Computed values

SrLaAuGe [F-43m]
functional: r2SCAN
real part of the dielectric constant at a wavelength of 633 nm: 5.8
imaginary part of the dielectric function at 633 nm: 22

CdRuF6 [R-3]
functional: r2SCAN
valence-band hole effective mass within the ab plane: 8.1 m0
m<sub>h</sub>* (∥ c): 14 m0

Sc10Bi3Te3 [P-62m]
functional: r2SCAN
average atomic basin volume of scandium from Bader analysis: 14.9 Å^3
average atomic basin volume of bismuth from Bader analysis: 39.1 Å^3
average atomic basin volume of tellurium from Bader analysis: 36.9 Å^3

HfPd6Au5 [Cmmm]
functional: r2SCAN
imaginary part of the interband dielectric function at 3 eV: 14
imaginary part of the interband dielectric function at 5 eV: 6.0